Ag2ReCl6 (Fm-3m) / PBEsol+SOC / maximum local spin moment 2.112 μ_B / largest single-atom μ_orb (magnitude) 0.071 μ_B
trigonal RhBaSbO6 (P-31c, #163), on the lattice of BaRhBiO6 / r²SCAN / maximum local spin moment 1.103 μ_B